| Crystal | Symmetry | Case | measured | Functional | Remark | Result |
|---|---|---|---|---|---|---|
| In2O3 in the amorphous phase | - | In atom (bonded to 6 O at 2.09 to 2.32 Å), quenched structure 5, no defects | - | DFT-r2SCAN | such values missed their lab check, which had only other elements; a learned potential made the glass | ¹¹⁵In NQCC (C_Q) 82 MHz; electric field gradient asymmetry parameter 0.50 |
| hexafluoroacetylacetone (enol) adsorbed on bare β-Si3N4(0001) | - | molecular adsorption, coverage 0.67 nm⁻² | - | RPBE-D3//r2SCAN+rVV10 | not checked against measurements; the surface is metastable, as it has a lower form; at best metastable, as a reacted form is lower in r2SCAN+rVV10 | E_ads (negative for stable adsorption) -4.59 eV |
| MgO | Fm-3m | Ga on Mg's site next to N on O's site, charge -1, spin 1/2, about C4v symmetry, nucleus: Mg with 1 N at 2.08 Å and 5 O at 2.12 to 2.13 Å, 3.98 Å from the atom with the most spin | - | r2SCAN on HSE06 geometries | this charge is never the stable one; the isotropic part lacks core polarization | ²⁵Mg isotropic hyperfine coupling constant -8.24 MHz; anisotropic ²⁵Mg hyperfine coupling constant b (A∥ = a + 2b) -0.34 MHz |
| slab of Si(110) whose top-layer atoms are each capped with one H | - | etch step (*Si)(*SiH)2Si• + IF5(g) → (*Si)(*SiH)2SiF + IF4(g) (the dangling bond taking F from IF5), simulation cell of 1.25 nm² | - | RPBE//r2SCAN+rVV10 | r2SCAN+rVV10 missed its lab check on barriers; semilocal DFT tends to lower or remove radicals' barriers | reaction barrier measured from the adsorbed initial state -0.02 eV; transition-state energy relative to the separated reactants 0.03 eV |
| gas-phase reaction Al(CH3CH(CH3)O)(CH3)2 + Si(NH2)(OSiH3)3 → Al(CH3CH(CH3)O)(CH3)(NH2) + Si(CH3)(OSiH3)3 | - | second reactant: a molecular model of an amino group on oxide; surface modeled: silicon oxynitride | - | PBE0-D3(BJ)//ωB97X-D3(BJ) | not checked against measurements | enthalpy of the singlet transition state relative to the separated reactants at 298 K 12.7 kJ/mol |
| surface reaction CHCHCHCCHCH(ads) + O(ads) → CHCHCCHCHC(ads) + OH(ads) on Rh(100) | - | - | - | harmonic transition-state theory on rev-vdW-DF2 | this method missed its lab check on barriers | log10 of the forward rate constant in s⁻¹ at 200 °C, per site at unit coverages 6.6; log10 of the forward rate constant in s⁻¹ at 300 °C, per site at unit coverages 7.6; log10 of the forward rate constant in s⁻¹ at 400 °C, per site at unit coverages 8.3; log10 of the reverse reaction rate per site in s⁻¹ at unit coverages and 300 °C 5.9 |
| 4H-SiC | P63mc, #186 | N(i)–N(i) pair, 4H polytype, charge -2, on the C site with 4 Si at 1.88 to 1.90 Å, atom: N with 1 C at 1.44 Å and 3 Si at 1.81 to 1.85 Å, part of the defect | - | PBEsol ΔSCF on r2SCAN geometries | such values missed their lab check | N 1s core-level shift with respect to N_C in the +1 charge state -3.97 eV |
| unsupported (001) nanosheet comprising 4 cationic layers of t-ZrO2 (P42/nmc) | - | Miller indices referred to a 3.6 × 3.6 × 5.2 Å cell, 2 H2O adsorbed per 26 Å² surface cell on each side | - | r2SCAN on r2SCAN+rVV10 geometries | not checked against measurements; it may have no barrier to the lower form; only metastable | formation energy relative to monoclinic P21/c bulk and gas-phase H2O at 0 K 92.5 meV per cation |
| zinc-blende GaAs | F-43m | Ag on Ga's site, in its lowest form at each charge | GaAs (F-43m): defect level above the valence band 240 meV, or 0.24 eV (for Ag, acceptor) | DFT-r2SCAN | - | charge-state transition level (0/1-) referenced to the VBM 0.20 eV; pressure coefficient of ε(0/-1) − EV 2 meV/GPa; d(EC − ET)/dp, 0/-1 level 108 meV/GPa |
| Hf0.25Zr0.75O2:Al (6.25 cat%) in the monoclinic P21/c phase with compensating V_O on 1.56% of sites | - | relaxed lattice parameters and positions (zero stress), one Zr23Hf7Al2O63 SQS, no configurational averaging | - | DFT (LDA) | not checked against measurements | ε∞ (mean) 5.09 |
| In-Zn-O in the amorphous phase (In:Zn at. ratio 5:1) | - | O atom (neighbours In at 2.08 Å (which has 5 O), In at 2.12 Å (5 O), In at 2.24 Å (6 O), In at 2.27 Å (6 O); 3.43 Å from the defect) at an O vacancy (charge +2; the missing O was bonded to 4 In; nearest metals In at 2.3 Å, In at 2.5 Å, In at 2.6 Å, In at 2.7 Å and Zn at 3.2 Å) | - | r2SCAN with a full core hole | such values missed their lab check; a learned potential made the glass | O K-edge NEXAFS onset shift referenced to the same atom without the defect -0.41 eV; shift of the intensity-weighted mean energy of the O K-edge absorption vs. the same atom with the defect absent 0.48 eV |
| hydroxylated monoclinic HfO2 (-111) facet with 2.3 terminal OH and 2.3 μ-OH groups per nm² | - | Co atom (bonded to 5 C and Co; one of 2 alike) of intact adsorbed dicobalt hexacarbonyl tert-butylacetylene, adsorbed at an areal density of 0.76/nm² | - | r2SCAN ΔSCF on r2SCAN+rVV10 geometries | not checked against measurements; less sure for a transition metal in a compound | initial-state part of the Co 2p3/2 shift (relative to Co bonded to 5 C and Co in gaseous CCTBA) 0.70 eV |
| complex formed between MoOCl3 and SiCl3 prior to the gas-phase abstraction yielding MoOCl2 and SiCl4 | - | triplet multiplicity | - | PBE0-D3(BJ)//ωB97X-D3(BJ) | not checked against measurements | relative enthalpy ΔH at 298 K (isolated reactants taken as zero) -55.0 kJ/mol |
| Ni(CH3NC(CH3)NCH2)(Me-amd) adsorbed on Ni/Si-terminated NiSi(010) (axes b < a < c) | - | Me-amd: N,N'-dimethylacetamidinate | - | rev-vdW-DF2 | the surface itself rearranges | sum of net atomic Bader charges over the adsorbate -1.78 e; ΔΦ (after minus before adsorption) at one adsorbate per 1.73 nm² -1.41 eV; highest unscaled harmonic adsorbate frequency ω_max 3081 cm-1 |
| ZrO2 (polar orthorhombic, No. 29) doped with Ba and Nb on 6.25% and 12.5% of the cation sites respectively | - | relaxed lattice parameters and positions (zero stress), one Zr26Nb4Ba2O64 SQS, no configurational averaging | - | r2SCAN+rVV10 | - | V per cation 34.51 Å³; mean polar shift of the anions from ideal fluorite positions 0.302 Å |
| aqueous-phase [Fe(C2O4)(OH)(H2O)3]− | - | octahedral, quintet, ligand bound by 2 carboxyl O; ligand, in any protonation state: oxalate | - | B3LYP-D4/C-PCM with no outer waters | - | Fe–O(carboxy) bond length, shortest 2.124 Å; longest bond distance between Fe and a carboxyl O of the ligand 2.186 Å; length of the Fe–O(H) bond 1.956 Å; r_min(Fe–O_water) 2.240 Å; Fe–H2O bond length (max) 2.276 Å |